Calculated properties

Mn3Zn2O8(110) surface (P4332, cubic) by r2SCAN+U => valence band maximum below the vacuum level 7.5 eV